Q: What does DFT-PBEsol give for W$_{Cd}$ in cinnabar cadmium(II) telluride (1 in every 12 substituted) (remark: doubtful: the moment doesn't fit the electron count, so bands are partly filled on this k-mesh)?
A: The net magnetic moment of the simulation cell (spin only) is 2.111 Bohr magnetons and the maximum local spin moment is 1.383 Bohr magnetons.

Q: What does DFT-PBEsol give for neutral Vac$_{Ag}$ in CoAg$_{3}$C$_{6}$N$_{6}$ (P$\bar{3}$1m) (32 atoms/cell)?
A: The net magnetic moment of the simulation cell (spin only) is 0.997 Bohr magnetons and the maximum local spin moment is 0.220 Bohr magnetons.

Task: estimate the DFT-r2SCAN result for neutral Vac$_{F}$ (next to 1 Bi, 8 F, 2 Hg and 1 Na) in NaHgBiF$_{6}$ (P3) (27 atoms/cell).
Answer: net magnetic moment of the simulation cell (spin only) 1 Bohr magnetons and maximum local spin moment 0.329 Bohr magnetons

Task: estimate the DFT-HSE06 result for neutral Vac$_{Mo}$ (site 1 of 3) in TiMo$_{3}$C$_{2}$N$_{2}$ (P3m1) (32 atoms/cell) (remark: doubtful).
Answer: net magnetic moment of the simulation cell (spin only) 2.781 Bohr magnetons

Q: What does HISS give for N$_{O}$ in CuAuO$_{2}$ (P6$_{3}$/mmc) (1 in every 16 substituted)?
A: The net magnetic moment of the simulation cell (spin only) is 14.54 Bohr magnetons and the maximum local spin moment is 1.068 Bohr magnetons.

Task: estimate the DFT-r2SCAN result for Li2MnBr4 (Amm2).
Answer: net magnetic moment of the simulation cell (spin only) 20 Bohr magnetons and maximum local spin moment 4.612 Bohr magnetons

Task: estimate the r²SCAN+rVV10 result for a neutral vanadium antisite on the iron site in iron orthovanadate-IV (24 atoms/cell) (remark: not the ground state; doubtful: the moment doesn't fit the electron count, so bands are partly filled on this k-mesh).
Answer: net magnetic moment of the simulation cell (spin only) 15.89 Bohr magnetons and maximum local spin moment 3.904 Bohr magnetons

Task: estimate the DFT-r2SCAN result for Hf$_{Mg}$ in double perovskite MgLa$_{2}$GeO$_{6}$ (1 in every 4 substituted) (remark: doubtful: the moment doesn't fit the electron count, so bands are partly filled on this k-mesh).
Answer: net magnetic moment of the simulation cell (spin only) 1.863 Bohr magnetons and maximum local spin moment 0.356 Bohr magnetons

Task: estimate the DFT (LDA) result for As$_{O}$ in tetragonal rutile tin(IV) oxide (1 in every 16 substituted) (remark: doubtful: the k-mesh, or the interpolation on it, may be too coarse).
Answer: net magnetic moment of the simulation cell (spin only) 0.926 Bohr magnetons

Q: What does MS-B86bl give for Mg7BiTe8 (P-4m2) (far pair)?
A: The net magnetic moment of the simulation cell (spin only) is 2 Bohr magnetons and the maximum local spin moment is 0.293 Bohr magnetons.

Q: What does MGGAC give for Zn substituting for Li in LiMgH3 (R-3) (1 in 8) (remark: doubtful: the moment doesn't fit the electron count, so bands are partly filled on this k-mesh)?
A: The net magnetic moment of the simulation cell (spin only) is 0.846 Bohr magnetons and the maximum local spin moment is 0.227 Bohr magnetons.

Q: What does r²SCAN+rVV10 give for Bi$_{Mn}$ in Sr$_{2}$MnTe$_{2}$F$_{2}$ (P$\bar{4}$m2) (1 in every 4 substituted)?
A: The net magnetic moment of the simulation cell (spin only) is 4 Bohr magnetons and the maximum local spin moment is 4.459 Bohr magnetons.

Task: estimate the AM05 result for neutral Vac$_{K}$ in RbKCaH$_{4}$ (I4mm) (35 atoms/cell).
Answer: net magnetic moment of the simulation cell (spin only) 1 Bohr magnetons and maximum local spin moment 0.173 Bohr magnetons

Task: estimate the DFT-r2SCAN result for a neutral Sr vacancy (site 2 of 2) in Sr3HfFe2O9 (P-3m1) (45-atom cell).
Answer: net magnetic moment of the simulation cell (spin only) 22 Bohr magnetons and maximum local spin moment 3.632 Bohr magnetons

Task: estimate the DFT-PBEsol result for Si$_{Se}$ in zinc monoselenide (1 in every 16 substituted) (remark: doubtful: the moment doesn't fit the electron count, so bands are partly filled on this k-mesh).
Answer: net magnetic moment of the simulation cell (spin only) 0.889 Bohr magnetons and maximum local spin moment 0.194 Bohr magnetons

Q: What does DFT-r2SCAN give for a neutral Cs vacancy in Cs2MgPb (Cmcm) (32-atom cell)?
A: The net magnetic moment of the simulation cell (spin only) is 1 Bohr magnetons and the maximum local spin moment is 0.071 Bohr magnetons.